First-principles data

Co$_4$Si$_3$ (cobalt silicide) in R$\bar{3}$; r²SCAN; ΔE$_f$: -0.4 eV/atom
CrSbO$_4$ (chromium antimonate) in Pna2$_1$; r2SCAN+U; largest site-resolved magnetic moment: 2.39 μ_B; μ_0M_s: 0.00 T; energy advantage of parallel spin alignment over the best alternative arrangement: -7 meV per magnetic atom
CaNi$_3$GeO$_8$ in R$\bar{3}$m, double counting: following, bands: pbesol, kelvin: 600; PBEsol+DMFT at 600 K, paramagnetic; energy gap from paramagnetic DMFT: 0.0 eV; correlation-induced mass enhancement calculated with DMFT: 2.11; DMFT electronic specific heat coefficient per formula unit: 67.2 mJ/(mol K²); maximum persistent local moment μ$_{loc}$ (one Cartesian component, paramagnetic DMFT): 0.70 μ_B; largest single-axis instantaneous local moment from dynamical mean-field theory: 1.33 μ_B
Mn3N4 in P-3m1; r2SCAN+rVV10; incompressibility: 86 GPa
orthorhombic Li$_2$NiO$_2$; r2SCAN+U; ρ: 3.76 g/cc; E$_{compound}$ − E$_{competing}$ phases: 56 meV/atom
intermetallic Zr$_{10}$CdZn$_9$Sn$_5$ in Cm, spin-restricted; r²SCAN; ΔE$_f$: -0.4 eV/atom
LaTh2Mn3C6 in Amm2; GGA-PBEsol (remark: the magnetic order is undecided); largest site-resolved magnetic moment: 1.50 μ_B; μ_0M_s: 0.00 T; abs(P(E$_F$)): 0.00 %; energy advantage of parallel spin alignment over the best alternative arrangement: -6 meV per magnetic atom
MnFe$_{11}$B$_{24}$ (manganese iron boride) in Pm; r²SCAN; ΔE$_f$: -0.1 eV/atom
monoclinic CdGaTeI3 in Cm, no. 8; HSE; theoretical bandgap: 2.4 eV
B$_5$C$_2$ in C2; HSE; theoretical smallest direct gap: 3.95 eV
Ni$_2$AlZr$_2$N$_5$ (nickel aluminum zirconium nitride) in C2/m; r²SCAN; cell volume per atom: 11 Å³/atom
TaB$_6$ (tantalum boride) in P$\bar{3}$m1; r²SCAN; cell volume per atom: 9 Å³/atom